transition-state theory on optB88-vdW//r²SCAN+rVV10 run on a-Si3N4 surface bearing 4.3 NH2 groups and 4.3 NH groups per nm², reaction Mo(C6H6)2 → Mo(C6H6)* + C6H6 at a full inhibitor layer of acetic acid (bound by AcOH + NH2* → C2H3O2* + NH3; 4.3 per nm²), 1.16 nm² cell, gas at 10 Pa (remark: not checked against measurements; a structure isn't fully relaxed; from a constrained structure, not a true saddle; its edge-sharing tetrahedra may be unusually reactive; one patch of a glass that a learned potential made; the slab has a lower form; the true top may be higher; with estimated vibrations) finished: log10 of the net rate per site in s⁻¹ at 150 °C, for this reaction in the absence of competing ones = -9.6, log10 of the net rate per site in s⁻¹ at 250 °C, for this reaction in the absence of competing ones = -7.2, log10 of the net rate per site in s⁻¹ at 350 °C, for this reaction in the absence of competing ones = -5.6
transition-state theory on HSE06-D3(BJ)//r²SCAN+rVV10 run on amorphous HfO2 with 6.7 OH per nm², reaction O-H* + Hf(NO3)4 → O-Hf(NO3)3* + HNO3, 1.19 nm² cell, gas at 10 Pa (remark: r2SCAN+rVV10 missed its lab check on sticking probabilities; a lower, reacted state exists; one patch of a glass that a learned potential made) finished: log10 of the net rate per site in s⁻¹ at 150 °C, for this reaction in the absence of competing ones = 1.2, log10 of the net rate per site in s⁻¹ at 250 °C, for this reaction in the absence of competing ones = 3.3, log10 of the net rate per site in s⁻¹ at 350 °C, for this reaction in the absence of competing ones = 4.0, log10 of the net rate per site in s⁻¹ at 450 °C, for this reaction in the absence of competing ones = 4.0
transition-state theory on optB88-vdW//r²SCAN+rVV10 run on amorphous SiO2 with 4.1 OH/nm², reaction Ru(chd)(CO)3 → Ru(chd)(CO)2* + CO (Ru(chd)(CO)3 = tricarbonyl(1,3-cyclohexadiene)ruthenium) at a full inhibitor layer of butylphosphonic acid (bound by BuPO3H2 + OH* → PC4H10O3* + H2O; 3.4 per nm²), less one molecule per cell,, 1.45 nm² cell, gas at 10 Pa (remark: not checked against measurements; from a constrained structure, not a true saddle; one patch of a glass that a learned potential made; the slab has a lower form; with estimated vibrations) finished: log10 of the net rate per site in s⁻¹ at 150 °C, for this reaction in the absence of competing ones = -11.8, log10 of the net rate per site in s⁻¹ at 250 °C, for this reaction in the absence of competing ones = -9.6, log10 of the net rate per site in s⁻¹ at 350 °C, for this reaction in the absence of competing ones = -8.1
transition-state theory on rev-vdW-DF2//r²SCAN+rVV10 run on amorphous Al2O3 with 7.2 OH per nm², reaction MoCl5 → MoCl4* + Cl* at a full inhibitor layer of trichloro(propyl)silane (bound by Si(nPr)Cl3 + H* → SiC3H7Cl2* + HCl; 2.7 per nm²), less one molecule per cell,, 1.11 nm² cell, gas at 10 Pa (remark: not checked against measurements; one patch of a glass that a learned potential made; the product can fall back, so it assumes a further step that takes 1 s; the slab has a lower form; with estimated vibrations) finished: log10 of the net rate per site in s⁻¹ at 250 °C, for this reaction in the absence of competing ones = -10.7, log10 of the net rate per site in s⁻¹ at 400 °C, for this reaction in the absence of competing ones = -11.4, log10 of the net rate per site in s⁻¹ at 550 °C, for this reaction in the absence of competing ones = -11.8